First-principles data

When GaB3P4 (P-43m, #215) (P-42m-ordered) is calculated with GFN1-xTB (tight binding), the energy per atom referenced to the P-43m atomic arrangement is 0.000 meV/atom.
We ran MACE-MPA-0 (machine-learned potential) on Zn3HgTe4 (P-43m, #215) (P-42m-ordered) and found that its energy per atom referenced to the P-43m atomic arrangement is -0.001 meV/atom.
We ran PET-MAD-S 1.6 (machine-learned potential) on ZnCd3S4 (P-43m, #215) (P-42m-ordered) and found that its energy per atom referenced to the P-43m atomic arrangement is 0.000 meV/atom.
We ran PBE on Al3InN4 (P-43m, #215) (P-42m-ordered) and found that its energy per atom referenced to the P-43m atomic arrangement is 0.000 meV/atom.
We ran vdW-DF-cx on Sn3SiC4 (Amm2, #38) (Imm2-ordered) (remark: doubtful: it includes the strain energy of another functional's geometry) and found that its energy per atom referenced to the P-43m atomic arrangement is 33.56 meV/atom.
We ran HSE06 on Al3InP4 (Amm2, #38) (Imm2-ordered) (remark: doubtful: it includes the strain energy of another functional's geometry) and found that its energy per atom referenced to the P-43m atomic arrangement is 7.051 meV/atom.